| compound | symmetry | theory | result |
|---|---|---|---|
| RbSnClF₂ | Cm, No. 8 | r²SCAN+rVV10 | effective hole mass m_h along the reciprocal axis a* 1.6 m_e; hole effective mass along [010] 1.7 m_e; hole eff. mass (c direction) 3.5 m_e |
| BaAsS3 | P21/c | r²SCAN+rVV10 | m_h* (19° from c*) 1.4 m_e; m* of holes at 19° from the a-axis 2.4 m_e; hole effective mass along [010] 4.4 m_e |
| CaCrP2O7 | P21/c | r²SCAN+U | hole mass 5° off the c-axis 19 m_e |
| CuScSe2 | C2/m | DFT-r2SCAN | m_h* (7° from c*) 0.41 m_e; m* of holes at 7° from the a-axis 0.60 m_e; hole effective mass along [010] 1.1 m_e |
| LaAgW₂O₈ (silver lanthanum tungstate) | P-1, No. 2 | DFT-r2SCAN | effective mass of holes at an angle of 11° to [10−1] 0.89 m_e; effective mass of holes at an angle of 19° to [1−11] 2.5 m_e; effective mass of holes at an angle of 9° to [110] 5.1 m_e |
| Ti3Pt4Bi4 | I-42m | DFT-r2SCAN | valence-band hole effective mass within the ab plane 0.45 m_e; hole eff. mass (c direction) 31 m_e |
| AuAlO₂ | R-3m, No. 166 | DFT-r2SCAN | valence-band hole effective mass within the ab plane 0.42 m_e; hole eff. mass (c direction) 1.6 m_e |
| K₃TeO₃F₃ | R3, No. 146 | DFT-r2SCAN | valence-band hole effective mass within the ab plane 34 m_e |
| CaFeO₂I | C2/m, No. 12 | r²SCAN+U | hole effective mass along [010] 0.31 m_e; hole mass along the a-axis 17 m_e |
| LiErO₂ | P2₁/c, No. 14 | DFT-r2SCAN | effective mass of holes at an angle of 3° to [101] 1.0 m_e; hole effective mass along [010] 1.1 m_e; effective mass of holes at an angle of 2° to [10−1] 25 m_e |
| KPbMnBr₅ | C2/c, No. 15 | r²SCAN+U+rVV10 | hole mass 4° off the c-axis 0.78 m_e; hole effective mass along [010] 8.9 m_e; effective mass of holes at 4° to the bc-plane normal 12 m_e |
| Rb4OI2 | I4/mmm | r²SCAN+rVV10 | valence-band hole effective mass within the ab plane 1.0 m_e |